Calculated properties

| crystal | space group | case | theory | density of states within about 0.4 eV of the Fermi level [states/eV per atom] |
|---|---|---|---|---|
| Pt2NiGe4 | R-3m | neutral Pt vacancy, 28-atom cell | r²SCAN+rVV10 | 0.360 |
| hexagonal Zr₅Ga₄ | P6₃/mcm, No. 193 | - | PBEsol | 0.889 |